[rev-vdW-DF2] a 5-layer stack of MoS2 in AbA CaC AcA CaC AbA stacking, sites lettered from the bottom, anions in capitals (remark: not checked against measurements): mean electrostatic potential at the atomic positions in layer 2 referenced to that in layer 1 (bottom layer counted first) = 69.9 mV, mean electrostatic potential at the atomic positions in layer 3 referenced to that in layer 2 (bottom layer counted first) = -0.2 mV, mean electrostatic potential at the atomic positions in layer 4 referenced to that in layer 3 (bottom layer counted first) = 0.2 mV, mean electrostatic potential at the atomic positions in layer 5 referenced to that in layer 4 (bottom layer counted first) = -69.9 mV
[rev-vdW-DF2 with spin-orbit coupling] a 5-layer stack of BN in Ab Bc Ab Ca Ac stacking, sites lettered from the bottom, anions in capitals (remark: not checked against measurements): mean electrostatic potential at the atomic positions in layer 2 referenced to that in layer 1 (bottom layer counted first) = 157.1 mV, mean electrostatic potential at the atomic positions in layer 3 referenced to that in layer 2 (bottom layer counted first) = -134.1 mV, mean electrostatic potential at the atomic positions in layer 4 referenced to that in layer 3 (bottom layer counted first) = -139.8 mV, mean electrostatic potential at the atomic positions in layer 5 referenced to that in layer 4 (bottom layer counted first) = -30.8 mV
[rev-vdW-DF2 with spin-orbit coupling] a 5-layer stack of WSe2 in AbA CaC BcB AbA BaB stacking, sites lettered from the bottom, anions in capitals (remark: not checked against measurements): mean electrostatic potential at the atomic positions in layer 2 referenced to that in layer 1 (bottom layer counted first) = 61.3 mV, mean electrostatic potential at the atomic positions in layer 3 referenced to that in layer 2 (bottom layer counted first) = 53.0 mV, mean electrostatic potential at the atomic positions in layer 4 referenced to that in layer 3 (bottom layer counted first) = 51.6 mV, mean electrostatic potential at the atomic positions in layer 5 referenced to that in layer 4 (bottom layer counted first) = -8.8 mV
[r2SCAN+rVV10] a 5-layer stack of WS2 in AbA CaC AcA BaB AbA stacking, sites lettered from the bottom, anions in capitals (remark: not checked against measurements): mean electrostatic potential at the atomic positions in layer 2 referenced to that in layer 1 (bottom layer counted first) = 60.6 mV, sheet density of electrons donated by layer 1 to layer 2 above = -1.71 ×10¹² cm⁻², mean electrostatic potential at the atomic positions in layer 3 referenced to that in layer 2 (bottom layer counted first) = 0.6 mV, sheet density of electrons donated by layer 2 to layer 3 above = 0.05 ×10¹² cm⁻², mean electrostatic potential at the atomic positions in layer 4 referenced to that in layer 3 (bottom layer counted first) = 54.8 mV, sheet density of electrons donated by layer 3 to layer 4 above = -1.69 ×10¹² cm⁻²